Relaxed structures from a DFT study of these cases:
- bulk polar (Pca21) HfO2; stress-free
- bulk fluorite-type CoSi2; stress-free
- a shorted capacitor of polar (Pca21) HfO2 (001) between Co-ended CoSi2(001) electrodes; 8 cation planes thick, fluorite-type CoSi2 strained to fit the film, abrupt single-domain model

They can include metastable forms, forms that only their symmetry keeps from distorting, and reference structures, such as a clean host or a free molecule. Many lattices were held, and may come from another functional. Learned potentials proposed many of the starting structures, and made any amorphous part.

A periodic stack of film and electrode (16 Co, 32 Hf, 64 O and 24 Si atoms), relaxed in r2SCAN+rVV10 with its third lattice vector free:
136
Lattice="5.2214 5.0118 0 -5.2214 5.0118 0 0.0319 -0.0011 29.8972" pbc="T T T"
O 0.682 1.591 0.557
O -1.929 5.91 0.557
O 3.292 5.91 0.557
O 0.682 6.603 0.558
O -1.251 3.532 1.228
O -3.862 3.969 1.228
O 1.359 3.969 1.228
O -1.251 8.544 1.228
Hf 0.179 2.569 2.494
Hf -2.432 4.931 2.494
Hf 2.79 4.931 2.494
Hf 0.179 7.581 2.494
O -0.661 0.846 3.098
O -0.661 5.857 3.098
O -3.271 6.655 3.097
O 1.95 6.655 3.097
O -1.358 3.529 3.723
O -3.969 3.972 3.723
O 1.252 3.972 3.723
O -1.358 8.541 3.723
Hf 2.443 2.596 5.012
Hf -0.168 4.904 5.012
Hf 5.053 4.904 5.012
Hf 2.443 7.608 5.012
O 0.665 1.641 5.597
O -1.945 5.859 5.597
O 3.276 5.859 5.597
O 0.665 6.653 5.597
O -1.244 3.528 6.241
O -3.855 3.973 6.241
O 1.367 3.973 6.241
O -1.244 8.54 6.241
Hf 0.181 2.59 7.522
Hf -2.43 4.91 7.522
Hf 2.792 4.91 7.522
Hf 0.181 7.602 7.522
O -0.649 0.841 8.1
O -0.649 5.853 8.1
O -3.26 6.66 8.1
O 1.962 6.66 8.1
O -1.352 3.525 8.753
O -3.963 3.975 8.753
O 1.258 3.975 8.753
O -1.352 8.537 8.753
Hf 2.44 2.591 10.029
Hf -0.171 4.909 10.029
Hf 5.05 4.909 10.029
Hf 2.44 7.603 10.03
O 0.648 1.661 10.586
O -1.963 5.839 10.585
O 3.259 5.839 10.585
O 0.648 6.673 10.586
O -1.253 3.52 11.268
O -3.864 3.98 11.267
O 1.358 3.98 11.267
O -1.253 8.532 11.268
Hf 0.187 2.588 12.528
Hf -2.424 4.913 12.528
Hf 2.797 4.913 12.528
Hf 0.187 7.6 12.528
O -0.604 0.79 13.021
O -0.604 5.802 13.021
O -3.215 6.711 13.021
O 2.007 6.711 13.021
O -1.33 3.505 13.782
O -3.941 3.997 13.782
O 1.28 3.997 13.782
O -1.33 8.517 13.782
Hf 2.422 2.576 14.99
Hf -0.189 4.927 14.99
Hf 5.033 4.927 14.99
Hf 2.422 7.587 14.99
O 0.52 1.802 15.306
O -2.09 5.702 15.306
O 3.131 5.701 15.306
O 0.52 6.814 15.305
O -1.315 3.478 16.306
O -3.925 4.027 16.305
O 1.296 4.026 16.305
O -1.315 8.49 16.306
O -0.477 0.626 17.341
Hf 0.181 2.521 17.337
Hf -2.429 4.983 17.339
Hf 2.792 4.983 17.34
O -0.477 5.638 17.341
O -3.088 6.877 17.34
O 2.134 6.878 17.34
Hf 0.181 7.533 17.337
Co 2.468 2.499 19.106
Co -0.135 5.008 19.106
Co 5.086 5.008 19.106
Co 2.468 7.511 19.106
Si -1.444 3.752 20.412
Si 1.168 3.757 20.418
Si 3.778 3.752 20.412
Si 1.168 8.769 20.417
Si 1.159 1.245 20.492
Si -1.453 6.262 20.487
Si 1.159 6.257 20.491
Si 3.768 6.262 20.486
Co -0.137 2.523 21.877
Co -2.743 4.983 21.878
Co 2.478 4.983 21.878
Co -0.137 7.535 21.877
Si 1.168 1.245 23.225
Si -1.442 6.261 23.228
Si 1.168 6.257 23.225
Si 3.779 6.261 23.228
Si -1.444 3.75 23.294
Si 1.167 3.755 23.291
Si 3.777 3.75 23.293
Si 1.167 8.766 23.291
Co 2.47 2.421 24.705
Co -0.138 5.082 24.704
Co 5.083 5.082 24.704
Co 2.469 7.433 24.705
Si 1.161 3.748 25.912
Si -1.448 3.755 25.911
Si 3.773 3.755 25.91
Si 1.161 8.76 25.913
Si 1.162 1.249 26.265
Si -1.449 6.253 26.264
Si 1.162 6.261 26.266
Si 3.772 6.253 26.264
Co -0.153 2.717 27.463
Co -2.763 4.784 27.463
Co 2.459 4.784 27.463
Co -0.153 7.728 27.463
O -1.482 3.714 28.622
O 3.739 3.714 28.622
O 1.129 3.786 28.622
O 1.129 8.797 28.621
Hf 2.462 2.661 29.886
Hf -0.149 4.837 29.886
Hf 5.073 4.837 29.886
Hf 2.462 7.673 29.886

A periodic stack of film and electrode (16 Co, 32 Hf, 64 O and 24 Si atoms), relaxed in r2SCAN+rVV10 with its third lattice vector free:
136
Lattice="5.2214 5.0118 0 -5.2214 5.0118 0 -0.2695 0.2305 29.7402" pbc="T T T"
O 0.594 6.791 0.52
O 0.573 1.728 0.563
O -2.022 6.09 0.556
O -1.347 3.644 1.005
O 3.841 3.819 1.23
O -3.962 4.105 1.179
O 1.259 4.166 1.222
Hf 0.048 2.688 2.408
Hf -2.549 5.081 2.408
Hf 0.064 7.732 2.432
Hf 2.623 4.971 2.594
O -0.817 0.972 2.994
O -0.767 5.987 3.037
O 1.834 6.776 3.003
O -3.409 6.774 3.065
O -1.496 3.657 3.607
O -4.105 4.094 3.668
O 1.115 4.061 3.717
O -1.483 8.619 3.719
Hf 2.311 7.721 4.935
Hf 2.297 2.684 5.005
Hf -0.315 5.024 4.964
Hf 4.929 5.006 4.974
O 0.517 1.745 5.548
O -2.088 5.949 5.543
O 3.118 5.938 5.476
O 0.532 6.768 5.525
O -1.388 3.616 6.165
O -3.992 4.077 6.184
O 1.216 4.082 6.202
O -1.383 8.646 6.204
Hf 0.04 2.696 7.478
Hf -2.568 5.007 7.476
Hf 2.651 5.009 7.476
Hf 0.049 7.703 7.474
O -0.783 0.933 8.014
O -0.776 5.942 8.019
O -3.389 6.772 8.018
O 1.835 6.77 8.024
O -1.486 3.622 8.692
O -4.096 4.081 8.696
O 1.129 4.081 8.702
O -1.484 8.634 8.701
Hf 2.304 2.693 9.978
Hf -0.307 5.011 9.978
Hf 4.911 5.008 9.977
Hf 2.301 7.702 9.977
O 0.502 1.772 10.496
O -2.109 5.929 10.497
O 3.114 5.93 10.501
O 0.502 6.784 10.5
O -1.396 3.616 11.203
O -4.008 4.084 11.205
O 1.216 4.085 11.207
O -1.395 8.628 11.207
Hf 0.049 2.689 12.466
Hf -2.562 5.01 12.468
Hf 2.661 5.014 12.472
Hf 0.05 7.7 12.472
O -0.729 0.88 12.926
O -0.734 5.89 12.924
O -3.343 6.818 12.926
O 1.88 6.823 12.922
O -1.46 3.601 13.714
O -4.07 4.101 13.715
O 1.148 4.097 13.711
O -1.461 8.612 13.71
Hf 2.29 2.669 14.916
Hf -0.32 5.03 14.92
Hf 4.898 5.027 14.92
Hf 2.289 7.683 14.922
O 0.386 1.902 15.21
O -2.228 5.791 15.211
O 2.986 5.786 15.188
O 0.375 6.929 15.189
O -1.444 3.573 16.233
O -4.058 4.133 16.236
O 1.16 4.115 16.223
O -1.454 8.585 16.225
O -0.622 0.724 17.222
O -0.597 5.74 17.22
O 1.997 6.974 17.199
Hf 0.054 2.611 17.264
Hf -2.549 5.078 17.266
Hf 2.647 5.076 17.254
O -3.215 6.97 17.251
Hf 0.046 7.642 17.257
Co 2.376 2.606 19.017
Co -0.213 5.13 18.988
Co 4.919 5.109 18.996
Co 2.348 7.56 18.973
Si -1.55 3.839 20.223
Si 1.04 8.854 20.244
Si 1.06 3.86 20.317
Si 1.036 1.335 20.355
Si 1.062 6.347 20.398
Si 3.632 6.35 20.39
Si -1.543 6.354 20.373
Si -1.558 8.86 20.356
Co -0.282 2.634 21.747
Co -2.853 5.033 21.725
Co 2.352 5.086 21.819
Co -0.202 7.636 21.779
Si -4.211 6.314 22.995
Si -1.517 6.319 23.015
Si 3.658 6.377 23.13
Si 1.037 3.835 23.161
Si -1.548 3.859 23.214
Si 1.066 6.362 23.193
Si -1.554 8.838 23.156
Si 1.072 8.865 23.211
Co -2.88 7.353 24.509
Co 2.407 7.576 24.644
Co -0.252 0.229 24.667
Co -0.306 5.239 24.686
Si 0.913 3.711 25.645
Si -1.523 8.762 25.642
Si -4.105 3.939 25.818
Si -1.607 3.931 26.017
Si 1.008 6.571 26.227
Si -1.478 1.498 26.252
Si -4.149 6.406 26.27
Si -1.542 6.389 26.288
O 2.287 4.357 26.374
Co -0.345 8.008 27.327
Co -0.197 2.91 27.39
Co -2.837 5.015 27.499
Co 2.389 5.493 27.787
O -4.384 4.211 28.414
O 3.515 3.842 28.497
O 0.728 4.181 28.503
Hf -3.18 3.048 29.584
Hf 4.719 5.21 29.631
Hf -0.537 5.315 29.625
O 2.912 6.263 29.555
Hf 2.057 3.076 29.698
